Computed values

sodium orthotantalate (Na3TaO4) (space group C2/m, monoclinic) / r2SCAN meta-GGA (remark: doubtful) / hole eff. mass (directional harmonic avg.): 1.619 m₀
Zr2N (space group I41/amd) / DFT-LDA / N(E) within ~0.2 eV of EF: 0.420 states/eV per atom